Computed values

- CaSi2, (11-20)-oriented film, ~12 Å thick, outermost Ca replaced by La: DFT-PBE density of states within about 0.2 eV of the Fermi level 0.269 states/eV per atom
- (10-10) FePd surface (space group R-3m, no. 166), 4.7-Å-thick slab: DFT-PBE density of states within about 0.2 eV of the Fermi level 0.791 states/eV per atom, spin polarisation near the Fermi level -58.52 %, largest spin moment on one atom 2.985 μB
- α-Si2Th: DFT (LDA) density of states within about 0.2 eV of the Fermi level 0.716 states/eV per atom
- (110) zinc-blende CTa surface, 11.9-Å-thick slab: DFT-PBE density of states within about 0.2 eV of the Fermi level 0.382 states/eV per atom
- TaGaAs (space group C2), (001) surface, 18.0 Å film: DFT (LDA) density of states within about 0.2 eV of the Fermi level 0.508 states/eV per atom
- FeB-type HfSi (space group Pnma), (100) surface, 10.3 Å film: DFT-PBEsol density of states within about 0.2 eV of the Fermi level 0.466 states/eV per atom
- TiPdSi2 (space group Pmn21), (010) surface, 11.8 Å film: DFT-PBEsol density of states within about 0.2 eV of the Fermi level 0.613 states/eV per atom
- (001) rock-salt OY surface, 14.5-Å-thick slab: DFT-PBE density of states within about 0.2 eV of the Fermi level 0.373 states/eV per atom
- TaNbC2 (space group P4/mmm), (110) surface, 4.4 Å film: DFT-PBE density of states within about 0.2 eV of the Fermi level 0.350 states/eV per atom
- Pt2Mo-type VNi2 (space group Immm): DFT (LDA) density of states within about 0.2 eV of the Fermi level 0.817 states/eV per atom, mean Fermi velocity 3.661 10⁵ m/s
- TiGeSi (space group C2/c), (001) surface, 10.9 Å film: PW91 density of states within about 0.2 eV of the Fermi level 0.686 states/eV per atom
- (11-20) CoNiPd surface (space group P3m1, no. 156), 3.9-Å-thick slab: DFT-PBE density of states within about 0.2 eV of the Fermi level 1.436 states/eV per atom, spin polarisation near the Fermi level -74.48 %, largest spin moment on one atom 2.078 μB
- AuPdZn2 (space group Fm-3m), (110) surface, 4.4 Å film: DFT (LDA) (remark: doubtful) density of states within about 0.2 eV of the Fermi level 0.292 states/eV per atom
- (001) cubic B12Sc surface, 3.7-Å-thick slab: DFT-PBEsol density of states within about 0.2 eV of the Fermi level 0.394 states/eV per atom
- NbSTe (space group R3m, no. 160): vdW-DF-C09 density of states within about 0.2 eV of the Fermi level 0.822 states/eV per atom, mean Fermi velocity 3.266 10⁵ m/s
- (110) Ru2TaTi surface (space group P4/mmm, no. 123), 8.7-Å-thick slab: WC density of states within about 0.2 eV of the Fermi level 0.667 states/eV per atom
- Ca2CuO3 (space group Immm), (001) surface, 18.1 Å film: optB88-vdW (remark: doubtful) density of states within about 0.2 eV of the Fermi level 0.119 states/eV per atom
- (101) epsilon-H2Ti surface, 12.7-Å-thick slab: LDA (VWN) density of states within about 0.2 eV of the Fermi level 0.572 states/eV per atom
- Al2Ga2N3P (space group P3m1, no. 156): DFT-PBE density of states within about 0.2 eV of the Fermi level 0.057 states/eV per atom, shear modulus (Hill average) 78.69 GPa, Young's modulus (Hill average) 198.7 GPa, elastic constant C11 252.4 GPa, elastic constant C12 86.30 GPa, elastic constant C13 74.92 GPa
- (0001) FOTi surface (space group R-3m, no. 166), 17.3-Å-thick slab: DFT-PBEsol density of states within about 0.2 eV of the Fermi level 0.718 states/eV per atom, spin polarisation near the Fermi level 95.38 %, largest spin moment on one atom 0.937 μB
- (110) B2 AlNi surface, 16.4-Å-thick slab: DFT-PBE density of states within about 0.2 eV of the Fermi level 0.491 states/eV per atom
- NiSi, (001)-oriented film, ~11 Å thick, outermost Ni replaced by Ti: DFT-PBEsol density of states within about 0.2 eV of the Fermi level 0.569 states/eV per atom
- (111) Pt surface, 11.5-Å-thick slab: DFT-PBE density of states within about 0.2 eV of the Fermi level 2.080 states/eV per atom
- (0001) CrSi2-type Ge2Ta surface, 9.1-Å-thick slab: DFT (r2SCAN) density of states within about 0.2 eV of the Fermi level 0.754 states/eV per atom
- (110) CrSi2 surface (space group I4/mmm, no. 139), 6.5-Å-thick slab: DFT-PBEsol (remark: doubtful) density of states within about 0.2 eV of the Fermi level 0.908 states/eV per atom
- (010) HfSiTa surface (space group Amm2, no. 38), 7.1-Å-thick slab: DFT-PBE density of states within about 0.2 eV of the Fermi level 0.857 states/eV per atom
- hcp Al (space group P63/mmc), (11-20) surface, 15.8 Å film: DFT-PBEsol density of states within about 0.2 eV of the Fermi level 0.442 states/eV per atom
- STeTi (space group P3m1, no. 156), 2D sheet, 1-layer-thick film: rVV10 (remark: doubtful) density of states within about 0.2 eV of the Fermi level 0.394 states/eV per atom
- (11-20) Al2C2TiV3 surface (space group P3m1, no. 156), 5.8-Å-thick slab: DFT (r2SCAN) density of states within about 0.2 eV of the Fermi level 0.602 states/eV per atom
- (110) CrB-type NiZr surface, 9.3-Å-thick slab: DFT (r2SCAN) density of states within about 0.2 eV of the Fermi level 0.731 states/eV per atom
- Ti2CrN3 (space group I4/mmm): DFT (LDA) density of states within about 0.2 eV of the Fermi level 0.374 states/eV per atom, spin polarisation near the Fermi level -7.04 %, largest spin moment on one atom 2.130 μB
- fluorite-type CoSi2 (space group Fm-3m), (111) surface, 12.3 Å film: AM05 density of states within about 0.2 eV of the Fermi level 0.515 states/eV per atom